DFT results

## an O vacancy in amorphous In-Ga-Zn oxide (In:Ga:Zn = 3:1:2), 168-atom sample no. 3
r²SCAN + transition-state theory results
remark: a learned potential made the glass; not checked against measurements; corrected for the glass's own relaxation
log10 of the defect's diffusivity in cm²/s (at 300 °C, Fermi level at the conduction band minimum, with trapping at charge 0): -12.8